We ran HSE06 on InAl$_3$Ga$_3$P$_4$Sb$_3$ in #8 (+3% (001) biaxial strain, out-of-plane dimension fixed) and found that its calculated smallest direct gap is 0.899 eV, its energy relative to the unstrained cell is 20.87 meV/atom and its mean in-plane stress, positive in tension is 4.269 GPa. We ran r2SCAN+D3(BJ) on Cs$_2$K$_2$OAt$_2$ in #139 (in the unit cell of Cs$_2$Rb$_2$OAt$_2$) (remark: without LO-TO splitting) and found that its highest zone-center phonon is 276 cm-1. We ran CHGNet 0.3.0+D3(BJ) (machine-learned potential) on As$_2$SSe$_2$ in #166 ((0001) in-plane biaxial strain of +3%) and found that its volume is 21.9 Å³/atom. We ran LDA on Zr$_5$Nb$_3$Pd$_2$ in #38 (remark: doubtful: it includes the strain energy of another functional's geometry) and found that its formation energy is -0.13 eV/atom.